DFT results

* Ni2Cu3AlIn4 (Cm, #8): HISS (remark: doubtful: it includes the strain energy of another functional's geometry) formation energy referenced to the Cm phases of Ni2Cu3Al5 and Ni2Cu3In5 4.311 meV atom⁻¹